Crystal, Symmetry, System, Theory, Remark, Result
"wurtzite Zn₀.₉₁₇Cd₀.₀₈₃O, 180° domain wall, (10-10) wall plane", -, "zigzag inversion domain boundary (IDB*), single random configuration of 216 sites", r2SCAN+rVV10, -, mean Zn bond length inside a domain 1.970 Å; mean Cd bond length inside a domain 2.166 Å; ⟨d(Zn)⟩ at the DW 1.968 Å; ⟨d(Cd)⟩ at the DW 2.172 Å
the gas-phase dissociation MoCl4(PMe3)2⁺ → MoCl3(PMe3)2⁺ + Cl, -, -, ωB97M-V//ωB97X-D3(BJ), not checked against measurements, 0 K dissociation energy 1.84 eV
vapor-phase conversion of MoOCl₄ and Al(C₂H₅)₃ into MoO(C₂H₅)Cl₃ and Al(C₂H₅)₂Cl by exchange of ligands, -, -, transition-state theory with Eckart tunneling on PBE0-D3(BJ)//ωB97X-D3(BJ), "not checked against measurements; overstated, as the saddle lies below the reactants", log10 of the high-pressure-limit rate constant (cm³ molecule⁻¹ s⁻¹) at 100 °C -11.6; log10 of the high-pressure-limit rate constant (cm³ molecule⁻¹ s⁻¹) at 200 °C -12.6; log10 of the high-pressure-limit rate constant (cm³ molecule⁻¹ s⁻¹) at 300 °C -13.2; log10 of the high-pressure-limit rate constant (cm³ molecule⁻¹ s⁻¹) at 400 °C -13.5
the reaction Ir(acac)(CO)2* + O* → Ir(CH3C(O)CC(CH3)O)(CO)2* + OH* on Ir(111), -, acac: acetylacetonate, rev-vdW-DF2, -, C-H separation at the saddle point for the dissociating bond 1.52 Å; forming H-O bond distance at the TS 1.17 Å; modulus of the imaginary harmonic frequency of the transition structure on a rigid slab 1185 1/cm; net adsorbate charge at the transition state from Bader analysis -0.82 e; ΔE_ZPE‡ for the forward reaction -0.19 eV
NbPSe, Immm, "structure optimized with r2SCAN, axes chosen so that c > b > a", GGA-PBEsol, -, areal ballistic conductance for transport normal to the (001) plane 0.270 ×10¹⁵ S/m²; areal ballistic conductance for transport normal to the (100) plane 0.357 ×10¹⁵ S/m²; areal ballistic conductance for transport normal to the (010) plane 0.355 ×10¹⁵ S/m²; areal ballistic conductance for transport normal to the (110) plane 0.388 ×10¹⁵ S/m²; areal ballistic conductance for transport normal to the (101) plane 0.352 ×10¹⁵ S/m²; areal ballistic conductance for transport normal to the (011) plane 0.354 ×10¹⁵ S/m²
gaseous Si(NHtBu)2⁺, -, "doublet, cation of: bis(tert-butylamido)silicon", ωB97X-D3(BJ), -, ZPE 7.599 eV
polar orthorhombic (Pca21) Hf₀.₅Zr₀.₅O₂ with La on 6.25% of the cation sites and compensating vacancies on 1.56% of the O sites, -, "in-plane cell vectors of the polar phase's (111) plane scaled by +2% biaxial strain, own orientation of lowest energy, one special quasi-random Hf₁₅Zr₁₅La₂O₆₃ cell", r2SCAN+rVV10, not checked against measurements, calculated band gap (counting any defect levels) 3.97 eV
ZnF₂(110) facet, -, "reaction Zn* + F* + SiBr4(g) → ZnBr* + SiFBr3(g) at a top Zn atom (originally bonded to 5 F), periodic surface cell, 1.65 nm² in area", RPBE//r2SCAN+rVV10, not checked against measurements, reaction energy for uptake of the ligand -0.66 eV
"wurtzite ZnO alloyed with Li and Al at 25% and 25% of the cation sites, respectively", -, "σ = 0, single SQS configuration, Zn₂₄Li₁₂Al₁₂O₄₈", r2SCAN+rVV10, -, average Born effective charge of O perpendicular to the c axis -1.90 e; average Born effective charge of O along the c axis -1.97 e
HfO2/SiO2 on Si(001), -, "O vacancy (charge 0; 2.7 Å into the amorphous SiO2 from the SiO2/HfO2 interface nearest the channel's upper face; nearest its centre are Si at 1.3 Å, Si at 1.4 Å and O at 2.2 Å) in a stack", PBEsol on HSE06 geometries, atoms' shifts narrowly missed their lab check; one small model of the interface, "initial-state O 1s BE with the defect minus that without it, for one atom 3.8 Å from the defect center 0.01 eV; initial-state O 1s BE with the defect minus that without it, for one atom 3.9 Å from the defect center -0.05 eV; initial-state Si 2p BE with the defect minus that without it, for one atom 4.1 Å from the defect center 0.03 eV; initial-state O 1s BE with the defect minus that without it, for one atom 4.1 Å from the defect center 0.02 eV"
a-Si₃N₄ slab terminated by NH₂ (4.3 nm⁻²) and NH (4.3 nm⁻²), -, "reaction [C6H5S]* + Mo(CO)6 → [C6H5S]Mo(CO)5* + CO at a full inhibitor layer of benzenethiol (bound by PhSH + NH2* → C6H5S* + NH3; 3.4 per nm²), 1.16 nm² of surface per supercell", HSE06-D3(BJ)//r2SCAN+rVV10, not checked against measurements; its edge-sharing tetrahedra may be unusually reactive; one patch of a glass that a learned potential made; the separated products may be too high; the slab has a lower form, reaction energy between isolated reactants and isolated products 1.68 eV
amorphous In-Ga-Zn-O (In:Ga:Zn = 1:2:1), -, "O atom (bonded to 2 In and 1 Ga; 2.42 Å from the defect) at an O vacancy holding one H (charge +1; as H on metal; the missing O was bonded to 1 In and 2 Ga; nearest metals Ga at 1.9 Å, In at 2.0 Å, Ga at 2.9 Å, In at 3.1 Å and Zn at 3.3 Å)", r2SCAN meta-GGA, such values missed their lab check; a learned potential made the glass; includes a lasting rearrangement of the glass, C_Q (e²qQ/h) of ¹⁷O -4.04 MHz; EFG tensor asymmetry 0.86